Formula, Method, Remark, Reaction barrier measured from the adsorbed reactant [eV]
the reaction Mo(CH3C(CH2)(CH3)N)((CH3)3CN)* → Mo((CH3)3CN)* + CH3C(CH2)(CH3)N* on Mo(321), rev-vdW-DF2, this method missed its lab check, 1.45
formation of cyclo[CCHCH(O)CHCHCH]* and H* from cyclo[CH(O)CHCHCHCHCH]* on the Ir(211) facet, r²SCAN+rVV10//rev-vdW-DF2, the same calculation in rev-vdW-DF2 missed its lab check, 0.83